Calculated properties

With DD-RSH-CAM, we obtain for Si on Zr's site in ZrO2 [P42/nmc] (remark: a charge may not be stable) an E(2-/0) - E_VBM of 6.39 eV and an E_CBM - E(2-/0) of 0.27 eV. Calculations on substitutional Si on the Hf site in freestanding 1T-HfS2 monolayer with r2SCAN+rVV10 (remark: such values missed their lab check) yield an E(-/0) - E_VBM of 1.52 eV, an E_CBM - E(-/0) of 0.10 eV, a CTL (0/-1) w.r.t. vacuum of -5.19 eV, an E(2-/-) - E_VBM of 1.97 eV, an E_CBM - E(2-/-) of -0.35 eV and a CTL (-1/-2) w.r.t. vacuum of -4.74 eV. Calculations on a H–Ge defect pair (H_i–Ge_Al) in sapphire (alumina) (minimum-energy configuration at every charge state) with r²SCAN (remark: not checked against measurements) yield an E(2-/-) - E_VBM of 5.29 eV, a pressure coefficient of the energy separation from the VBM up to the (-1/-2) level of 39 meV/GPa and a pressure dependence of the (-1/-2) level depth below EC, d(EC − ET)/dP of 11 meV/GPa. Experiment gives Ge (Fd-3m) a defect level above the valence band of 0.25 eV (for Co, deep acceptor) and a defect level below the conduction band of 0.31 eV (for Co, acceptor). With r²SCAN, we obtain for a substitutional Co dopant (Co_Ge) in germanium-I (M_tot = 1 μ_B at q = 0, M_tot = 2 μ_B at q = -1) (remark: may be a broken-symmetry spin state; depends on the cell's size; this method missed its lab check) an E(-/0) - E_VBM of 0.16 eV and an E_CBM - E(-/0) of 0.29 eV. Calculations on P on Si's site next to a vacancy of O in alpha-quartz SiO2 [P3221] (in its lowest form at each charge) with r²SCAN (remark: its two charges lie on unlike sites or axes; not checked against measurements) yield an E(0/+) - E_VBM of 4.57 eV, a pressure coefficient of the energy separation from the VBM up to the (+1/0) level of 83 meV/GPa and a pressure dependence of the (+1/0) level depth below EC, d(EC − ET)/dP of 11 meV/GPa. When GaAs (F-43m) is measured, the defect level above the valence band is 0.14 eV (for Cu, acceptor, one of five levels), the defect level above the valence band is 0.15 eV (for Cu, first acceptor level), the defect level above the valence band is 0.47 eV (for Cu, double acceptor, second ionization level) and the defect level above the valence band is 0.44 eV (for Cu, substitutional, double acceptor, second acceptor level (Cu2-)). With DD-RSH-CAM, we obtain for Cu on Ga's site in zinc-blende GaAs [F-43m] (remark: spin-orbit coupling matters here, and is left out; may be too deep; less sure for a partly filled d or f shell; this method missed its lab check) an E(-/0) - E_VBM of 0.24 eV, an E_CBM - E(-/0) of 1.33 eV, an E(2-/-) - E_VBM of 0.66 eV and an E_CBM - E(2-/-) of 0.91 eV. Calculations on a substitutional Sc dopant (Sc_Si) in silicon-I (minimum-energy configuration at every charge state) with r²SCAN yield an E(0/+) - E_VBM of 0.06 eV, a pressure coefficient of the energy separation from the VBM up to the (+1/0) level of 49 meV/GPa and a pressure dependence of the (+1/0) level depth below EC, d(EC − ET)/dP of -66 meV/GPa. With r²SCAN, we obtain for a H–F defect pair (H_i–F_O) in monoclinic hafnium oxide (O site with Hf coordination number 3 and average bond distance 2.08 Å, supercell moment 1 μB for charge +1, 0 μB for charge 0, metastable atomic arrangement for charge +1) (remark: one charge is never the lowest (negative U); this method missed its lab check) an E(0/+) - E_VBM of 1.48 eV and an E_CBM - E(0/+) of 3.11 eV. With HSE06, we obtain for Y at the Hf position (Y_Hf) in ordered Hf0.5Zr0.5O2 [Cmmm, No. 65] (remark: a lower state may be missing; a charge may not be stable; the host's gap may be too narrow; not checked against measurements) an E(-/0) - E_VBM of 0.34 eV and an E_CBM - E(-/0) of 4.98 eV. With G0W0 from r2SCAN + r2SCAN relaxation energies, we obtain for N at the Ge position (N_Ge) in ordered Ge0.25Si0.75 [P-4m2, No. 115] (atomically ordered alloy) (remark: not converged with the cell's size; not checked against measurements) an E(0/+) - E_VBM of 0.31 eV. Calculations on C on N's site in ScAl7N8 [Cm] (an ordered alloy, on the 4b site with 3 Al + 1 Sc neighbours at a mean 1.91 Å) with DD-RSH-CAM (remark: an unsure finite-size correction; the carriers may be the host's own; a charge may not be stable; this method missed its lab check) yield an E(4+/5+) - E_VBM of 0.82 eV and an E_CBM - E(4+/5+) of 5.19 eV. Measurements on SiC (4H, P63mc) find a defect level below the conduction band of 0.74 eV (for Cr, acceptor) and a defect level below the conduction band of 0.15 eV (for Cr, acceptor). With DD-RSH-CAM, we obtain for Cr at the Si position (Cr_Si) in 3C-silicon carbide [F-43m, No. 216] (remark: less sure for a partly filled d or f shell; a charge may not be stable; this method missed its lab check) an E(-/0) - E_VBM of 2.34 eV and an E_CBM - E(-/0) of 0.11 eV.